| Compound | Symmetry | Method | B_0 [GPa] |
|---|---|---|---|
| monoclinic Sc5S7 | C2/m, #12 | r2SCAN+rVV10 | 93 |
| tetragonal Pb4InTe5 | I4/mmm, #139 | r2SCAN+rVV10 | 45 |
| orthorhombic La3ZnSi2 | Cmcm, #63 | r2SCAN+rVV10 | 60 |
| Zr3SnO8 | P-43m | r2SCAN+rVV10 | 229 |